Simulation summary

[DFT (PBEsol)] Ti2Pd2GaSb [I-42d] (remark: without LO-TO splitting): highest zone-center phonon = 268 cm⁻¹